rev-vdW-DF2 gives the band of the Si-O stretch of O bonded to Hf and Si (mixed with the Si-O stretch of OH bonded to Si; antisymmetric Hf-O stretch of O bonded to Hf and Si; the lower in wavenumber of 2 such; one mode per cell) at the reacting site after the step O-H* + O-HfCl3* → (O)2HfCl2* + HCl (earlier: HfCl4 binds at O-H and loses Cl as HCl) on amorphous SiO2 with 4.1 OH per nm² (1.5 nm² cell) (remark: not checked against measurements; one small patch, and a learned potential made the glass; the product may have lower forms) an IR intensity per cell from the dynamic dipole normal to the surface of 3.4 km/mol.
GGA-PBEsol predicts that the band of the Si-N stretch of NH2 bonded to Si (mixed with the motion of the slab's own bonds; 6 modes per cell) at the reacting site before the step N-MoF5* + NH3 → N-MoF4(NH2)* + HF (earlier: MoF6 binds at N-H and loses F as HF; one surface proton had also moved) on β-Si3N4(0001) with 6.0 NH2/nm² and 6.0 NH/nm² (1.5 nm² cell) (remark: not checked against measurements; less sure, as it couples to atoms that were held; rough, from few k-points) has an in-plane infrared intensity Ix + Iy per cell of 710 km/mol.